r2SCAN-D4//PBE0-D3(BJ) run on gas-phase reaction Hf(nBu)Cl3 → HfCl3 + nBu (remark: not checked against measurements) finished: bond dissociation energy at 298 K (as an enthalpy) = 286.8 kJ/mol
r2SCAN+rVV10 run on hydrogenated amorphous silicon carbonitride (SiCN:H) with 39% H (modelled as Si36N22C28H54), reaction Si-CH3 + H2S → Si-SH + CH4 of one molecule with one Si-CH3 bond, at one 1.87 Å bond picked for a low product, with the attacked Si bonded to 2 N and 2 C, and the leaving C to 3 H and 1 Si at angles of 109°, 110° and 114° to the bond (remark: barely checked against measurements; the glass is a bond-switching model; other bonds change too; probably about 0.2 eV too low, to judge by coupled cluster on molecules) finished: energy of the activated complex relative to the free gas and the bare glass = 1.75 eV, barrier to reaction from the molecule's energetically most favourable state beside the bond = 1.99 eV
ωB97M-V/C-PCM//B3LYP-D4 run on cleavage of the Si–O bond by aqueous OH⁻ in the SiF3-OSi(OSiH3)3 cluster model of SiO2, 3 further explicit waters, etchant at 1 mol/L, associative path (remark: this method missed its lab check; the change with temperature is unreliable) finished: per-bond log10 TST rate (rate in s⁻¹) for 1 M etchant at T = 80 °C = 1.4
ωB97X-D3(BJ) run on metathesis reaction RhCl(CO)2 + SiH2I2 → RhI(CO)2 + SiH2ClI in the gas phase finished: Δ_rS(298 K, 1 bar) = 4.0 J/(mol K), zero-point vibrational energy contribution to the heat of reaction = 0.5 kJ/mol
r²SCAN run on cubic gallium arsenide, vacant As site (Va_{As}), in its lowest form at each charge finished: lowest diagonal component of the elastic dipole tensor in its principal axes, for charge state +1 and a Fermi level at the valence band edge (positive if it swells the crystal) = -9.6 eV, P_2 (principal elastic dipole components ordered P_1 ≤ P_2 ≤ P_3, positive = expansive), q = +1, E_F = E_VBM = -0.9 eV, P_1 in the +1 charge state for E_F = E_v (elastic dipole principal values ordered P_1 ≥ P_2 ≥ P_3, positive for dilatation of the crystal) = 0.6 eV
ωB97M-V//ωB97X-D3(BJ) run on formation of a rearranged Mo(CF3)Cl4⁺ ion via e⁻ + Mo(CF3)Cl5 → Mo(CF3)Cl4⁺ + Cl + 2e⁻ in the gas phase (remark: not checked against measurements) finished: reaction threshold energy from thermochemistry at 0 K = 9.47 eV
r2SCAN on HSE06 geometries run on 3C-SiC (F-43m), vacancy of Si, 3C polytype, charge -1, spin 3/2, about Td symmetry, nucleus: C with 4 Si at 1.88 to 1.91 Å, 2.96 Å from the atom with the most spin, mean of 12 alike (remark: in a test radical the isotropic part was over 25% off the all-electron value) finished: carbon-13 contact hyperfine coupling = 5.56 MHz, b(¹³C) (where A∥ = a + 2b) = 1.28 MHz
r²SCAN run on amorphous phase of In-Ga-Zn-O with 2:1:3 cation stoichiometry, O atom (bonded to 1 In, 1 Ga and 2 Zn; 2.56 Å from the defect) at interstitial H (charge -1; as H on metal; nearest metals Ga at 1.6 Å, Ga at 2.0 Å, Zn at 2.6 Å, Zn at 3.1 Å and In at 3.3 Å) (remark: such values missed their lab check; a learned potential made the glass; usually not the lowest form at this charge) finished: electric quadrupole coupling constant C_Q of the O-17 nucleus = -3.09 MHz, asymmetry parameter η of the electric field gradient tensor = 0.21
HSE06 on r2SCAN geometries run on amorphous In-Ga oxide (In:Ga = 2:1), In atom (with a share of the trapped electrons; neighbours O at 2.17, 2.18 and 2.19 Å; nearest metal In at 2.90 Å; 3.46 Å from the defect) at interstitial H (charge -1; as a hydroxyl; nearest metals Ga at 2.4 Å, In at 2.6 Å, In at 2.6 Å, Ga at 2.8 Å and In at 2.9 Å) (remark: such values missed their lab check, which had only other elements; a learned potential made the glass; metals trap two of the electrons, and in HSE06 such forms are almost never as stable as charge +1) finished: indium-115 quadrupolar coupling C_Q = -349 MHz, asymmetry parameter η of the electric field gradient tensor = 0.42
B2GP-PLYP-D3(BJ)//ωB97X-D3(BJ) run on gas-phase dissociative ionization e⁻ + Ru(allyl)I(CO)2 → Ru(allyl)I(CO) + CO⁺ + 2 e⁻ (remark: not checked against measurements) finished: reaction threshold energy from thermochemistry at 0 K = 15.35 eV
a mean-field microkinetic model on rev-vdW-DF2 (worse than guessing on published processes) run on thermal ALD of Al3Ta on Al-terminated Al3Ta(110) from Ta((CH3)3CN)(N(CH3)2)3, then AlCl3, then H2, doses: 10 Pa for 2 s then 100 Pa for 10 s then 100 Pa for 10 s, with 5 s purges (remark: this model missed its lab check; growth from the precursor alone may be false; the model has no sink for the precursor's carbon, so any that stays limits growth; some by-products' volatility is assumed; saturation is unsure, as dense layers rebuild the surface; no growth of Al3Ta, with solid TaC favoured; that may be false, as this functional puts deposition too far uphill; not yet steady) finished: net Al GPC at 200 °C = -0.014 atoms/nm², net Ta GPC at 200 °C = 0.00 atoms/nm², net Al GPC at 300 °C = 0.00 atoms/nm², net Ta GPC at 300 °C = 0.062 atoms/nm²
RPBE//r2SCAN+rVV10 run on Si0.5Ge0.5(100)-(2×1):H (one H per dimer atom), etch step (*Ge)(*GeH)(*Si)SiH + H2O(g) → (*GeH)(*Si)SiH(OH) + *GeH (H2O breaking the Si-Ge back bond), at the Si that starts bonded to H at 1.49, Si at 2.36, Ge at 2.40 and Ge at 2.45 Å, whose 2.40 Å bond breaks, 1.22 nm² cell (remark: r2SCAN+rVV10 missed its lab check on barriers; one random arrangement of the alloy) finished: reaction barrier measured from the adsorbed initial state = 1.46 eV, TS energy relative to isolated reactants = 1.54 eV, E_a,rev = 1.02 eV, overall energy barrier (largest rise from any state to a later one) = 1.54 eV
r²SCAN run on Cl-doped Σ3(110) twist grain boundary in bcc molybdenum, one solute atom per 0.84 nm² (remark: this method missed its lab check) finished: solute segregation energy to the lowest-energy site from a substitutional site in bulk Mo (negative if bound) = -0.61 eV
DD-RSH-CAM run on hexagonal La2O3 (P-3m1), Cl on O's site, on the 1a site with 6 La + 6 O neighbours at a mean 2.94 Å finished: shortest Cl–La bond length, q = +1 = 2.92 Å, Cl displacement from the ideal lattice site, charge state +1 = 0.00 Å, shortest Cl–La bond length, q = 0 = 2.91 Å, Cl displacement from the ideal lattice site, charge state 0 = 0.00 Å
r²SCAN run on amorphous phase of In-Ga-Zn-O with 2:1:1 cation stoichiometry, Ga atom (bonded to 4 O; 3.70 Å from the defect) at interstitial H (charge +1; as a hydroxyl; nearest metals Ga at 2.4 Å, In at 2.5 Å, Zn at 2.6 Å, In at 2.6 Å and Zn at 3.0 Å) (remark: such values missed their lab check; a learned potential made the glass) finished: ⁷¹Ga QCC (C_Q) = 17.4 MHz, asymmetry parameter η of the electric field gradient tensor = 0.22
RPBE + transition-state theory with r2SCAN vibrations run on Ru (P63/mmc) (remark: the same calculation in r2SCAN missed its lab check on diffusion in compounds, but not in pure metals) finished: in-plane (basal) diffusion activation energy Q of Ru at 300 °C (net atomic transport, not tracer) = 4.91 eV, log10 of the mass-transport (not tracer) diffusion coefficient of Ru in cm²/s at 100 °C in the basal plane = -65.8, log10 of the mass-transport (not tracer) diffusion coefficient of Ru in cm²/s at 300 °C in the basal plane = -42.7, log10 of the mass-transport (not tracer) diffusion coefficient of Ru in cm²/s at 400 °C in the basal plane = -36.2
LAK ΔSCF on r2SCAN geometries run on TiN(001)/a-Al2O3/TiN(001) stack with 5.2 extra O atoms per nm², N atom (bonded to 5 Ti at 2.07 to 2.20 Å; in the electrode's outer plane) in a stack (remark: atoms' shifts narrowly missed their lab check; one small model of the interface; the stack has a lower, rebuilt form) finished: E_B(N 1s) relative to E_F, calibrated to one measured peak = 396.35 eV, ΔBE (N 1s, vs. electrode-interior mean) = -0.88 eV
r2SCAN-D4//ωB97X-D3(BJ) run on gas-phase dissociative ionization e⁻ + Rh(NH2)(chd) → Rh(chd) + NH2⁺ + 2 e⁻, chd: 1,3-cyclohexadiene (remark: not checked against measurements) finished: reaction threshold energy from thermochemistry at 0 K = 14.73 eV
HSE06-D3(BJ)//r2SCAN+rVV10 with a ωB97M-V cluster correction run on α-cristobalite SiO2(101) surface with 4.9 single silanols/nm², etch step (*O)3Si(CF3) + HF(g) → (*O)2SiF(CF3) + *OH (HF breaking the Si-O back bond), 1.63 nm² cell (remark: r2SCAN+rVV10 missed its lab check on barriers) finished: reaction barrier measured from the adsorbed initial state = 1.53 eV, TS energy relative to isolated reactants = 1.04 eV, E_a,rev = 1.36 eV
RPBE ΔSCF on r2SCAN+rVV10 geometries run on adsorbate-free CoSi2(111) cut to expose an intact Si-Co-Si sandwich layer, O atom (bonded to C and Si, and to Si of the surface) of intact adsorbed SiMe3(OMe), coverage 0.91 per nm² (remark: its lab check passed, but had no case like this) finished: E_B(O 1s) (E_F = 0, calibrated to one experimental line) = 533.07 eV
RPBE-D3//r2SCAN+rVV10 run on N on freestanding ML-WS2, coverage 0.72 per nm² (remark: not checked against measurements; at best metastable, as a reacted form is lower in r2SCAN+rVV10) finished: E_ad (negative values indicate attraction to the surface) = -0.89 eV, adsorption energy E_ads, with ½ E(N2) as the adsorbate reference = 4.17 eV
r2SCAN+rVV10 run on pristine rhodium (111) substrate, surface Rh atom (bonded to 9 Rh, and to In of the adsorbate; level with the adsorbate-free surface's top heavy atom; one of 3 alike) beside reacted InMe3 (split into CH3In (on Rh) and 2 × CH3 (on Rh)), coverage 1.01 per nm² (remark: other products may be lower) finished: Rh-Rh bond length (min) = 2.62 Å, longest Rh–Rh bond length = 2.75 Å, Rh–In(ads) bond length = 2.64 Å
harmonic transition-state theory on RPBE//rev-vdW-DF2 run on AlH2I* → AlHI* + H* on Al/Ni-terminated NiAl(110) finished: log10 k_f(200 °C) in s⁻¹ = 13.0, log10 k_f(300 °C) in s⁻¹ = 13.1, log10 k_f(400 °C) in s⁻¹ = 13.1, common logarithm of the rate constant of the back reaction in s⁻¹ per site, at 300 °C and unit coverages = 10.2, log10 of the reaction probability per gas-surface collision at 300 °C = 0.0
r2SCAN+rVV10 run on amorphous Al2O3 with 7.2 OH per 100 Å² of surface, reaction O-H* + Ru(EtCp)2 → O-Ru(EtCp)* + EtCpH (Ru(EtCp)2 = bis(ethylcyclopentadienyl)ruthenium) at a full inhibitor layer of bis(dimethylamino)dimethylsilane (bound by SiMe2(NMe2)2 + H* → SiC4H12N* + C2H7N; 1.8 per nm²), less one molecule per cell,, 1.11 nm² cell (remark: an unconfirmed saddle; one patch of a glass that a learned potential made; the slab has a lower form) finished: atoms-in-molecules (AIM) charge of the reacting O atom at the transition state = -1.65 e, atoms-in-molecules (AIM) charge of the reacting H atom at the transition state = 0.17 e, atoms-in-molecules (AIM) charge of the reacting Ru atom at the transition state = 0.78 e, atoms-in-molecules (AIM) charge of the reacting C atom at the transition state = -0.07 e